Task: estimate the r2SCAN+rVV10 result for CuBaS3 (P2_1).
Answer: absorption of a small sphere in water (400 to 700 nm) 6.8 μm²/μm³ and absorption of a small sphere in water (700 to 1350 nm) 10 μm²/μm³

Q: What does DFT-r2SCAN give for AlPd7P2Te2 (I4/mmm)?
A: The mean Bader charge (Pd) is -0.29 e, the mean Bader charge (Al) is 1.66 e, the mean Bader charge (P) is 0.07 e and the mean Bader charge (Te) is 0.12 e.